{"compound": "CsNa2Hg2F7", "space_group": "I4/mmm", "method": "r2SCAN", "electron density of states mass [m_e]": 0.48, "effective density of conduction states at 300 K [per cm³]": 8.3e+18, "distance to the next conduction band [eV]": 1.51, "hole mass [m_e]": 0.91, "hole density of states mass [m_e]": 3.1, "effective density of valence states at 300 K [per cm³]": 1.4e+20}
{"compound": "SrSn2Te3", "space_group": "Immm", "method": "r2SCAN+rVV10", "bulk modulus [GPa]": 42}
{"compound": "Fe7Ti5O18", "space_group": "P1", "method": "r2SCAN+U", "mean electron mass [m_e]": 48.00}
{"compound": "Ba3Al(BO3)3", "space_group": "R-3", "method": "r2SCAN shifted to the HSE06 gap", "refractive index at long wavelengths": 1.76, "electronic permittivity": 3.10, "refractive index at 589 nm": 1.78, "birefringence at long wavelengths": 0.010, "birefringence at 589 nm": 0.011, "Abbe number": 61}